Calculations on AlAu2MgCa [I-4m2] with MACE-MPA-0 (machine-learned potential) yield a wavenumber of the lowest-lying optical phonon at the Brillouin zone centre (negative if imaginary) of 62.68 cm-1.
With HSE, we obtain for Cu3Pt2 [R-3m] a wavenumber of the lowest-lying optical phonon at the Brillouin zone centre (negative if imaginary) of 42.96 cm-1.
With MACE-MPA-0 (machine-learned potential), we obtain for KRb3Cl4F4 [Amm2] (+1.8% shear strain between [001] and [100]) a wavenumber of the lowest-lying optical phonon at the Brillouin zone centre (negative if imaginary) of 51.79 cm-1.
With GGA-PBEsol, we obtain for LiLuPtSn [F-43m] a wavenumber of the lowest-lying optical phonon at the Brillouin zone centre (negative if imaginary) of 124.5 cm-1, a mean electronic dielectric constant ε∞ of 19.01, a polarization-averaged long-wavelength refractive index of 4.361 and a birefringence (ne − no) of 0.000.
Calculations on TaS (tantalum monosulfide) [P63/mmc] with BLYP yield a wavenumber of the lowest-lying optical phonon at the Brillouin zone centre (negative if imaginary) of 87.83 cm-1.
With Stillinger-Weber (force field), we obtain for Hg5S4Te [I-4m2] a wavenumber of the lowest-lying optical phonon at the Brillouin zone centre (negative if imaginary) of 36.95 cm-1.
With Stillinger-Weber (force field), we obtain for Hg6S2Te3Se [Cm] a wavenumber of the lowest-lying optical phonon at the Brillouin zone centre (negative if imaginary) of 34.03 cm-1.
With BEEF-vdW, we obtain for Ga2OsTi [F-43m] a wavenumber of the lowest-lying optical phonon at the Brillouin zone centre (negative if imaginary) of 99.68 cm-1.
With r²SCAN, we obtain for fergusonite LuNbO4 [C2/c] a wavenumber of the lowest-lying optical phonon at the Brillouin zone centre (negative if imaginary) of 113.5 cm-1, a mean electronic dielectric constant ε∞ of 4.621 and a polarization-averaged long-wavelength refractive index of 2.150.
Calculations on CrMoPt8 [P4/m] with PET-OMat-S (machine-learned potential) yield a wavenumber of the lowest-lying optical phonon at the Brillouin zone centre (negative if imaginary) of 80.96 cm-1.
With GGA-PBEsol, we obtain for GaNiY [P63/mmc] a wavenumber of the lowest-lying optical phonon at the Brillouin zone centre (negative if imaginary) of 83.14 cm-1.
With GGA-PBEsol, we obtain for Hg3STe2 [Cmc21] a wavenumber of the lowest-lying optical phonon at the Brillouin zone centre (negative if imaginary) of 19.45 cm-1, a Tr(κL)/3 at 300 K of 0.704 W/m·K and a lattice thermal conductivity (κxx + κyy + κzz)/3 at 300 K with one isotope per element of 0.706 W/m·K.